| compound | system | method | remark | kinetic energy of the transmitted Ar [eV] | share of its energy that the transmitted Ar keeps [%] | exit angle of the transmitted Ar (from the normal) [degrees] | scattering angle of the transmitted Ar (from its incident direction) [degrees] |
|---|---|---|---|---|---|---|---|
| amorphous SiO₂ (1.4 free OH nm⁻²) | one impact of a neutral 50 eV Ar atom, incident at 30° from the normal, on a line that passes 1.84 Å from O 1.0 Å below the top and 1.53 Å from O 2.8 Å below the top, slab at 0 K | r2SCAN molecular dynamics | not checked against measurements; the slab is thin for this impact; one trajectory, not a mean; a learned potential made the glass | 9.50 | 19.0 | 44 | 71 |